crystal  symmetry  theory  separation of the n-type and p-type Fermi-level pinning energies [eV]
IMg₄SbTe₂  I4̄2m, No. 121  derived from HSE06, and from the study of doping limits (r2SCAN+rVV10, against HSE06's band edges)  0.50
Al₂Ga₂MgSe₆Te₂Zn  Cmm2, No. 35  derived from HSE06, and from the study of doping limits (r2SCAN+rVV10, against HSE06's band edges)  0.61